Simulation summary

| Compound | System | Functional | Remark | Wavenumber of the soft transverse optical phonon polarised along a [cm⁻¹] | Soft-mode frequency along the b axis [cm⁻¹] | Soft phonon frequency for polarization along c [cm⁻¹] | Fraction of the a-axis ionic permittivity due to the soft mode | Relative contribution of the soft mode to the lattice dielectric constant along b | Fraction of the c-axis ionic permittivity due to the soft mode |
|---|---|---|---|---|---|---|---|---|---|
| anatase cell of 16 TiO<sub>2</sub> units with B occupying 3 of the Ti sites and 1 of the interstitial sites | most favorable arrangement found, P1 symmetry, no external stress, a ≤ b in the ideal anatase frame | LDA | the same calculation in r2SCAN+rVV10 missed its lab check | 307 | 438 | 360 | 0.09 | 0.09 | 0.12 |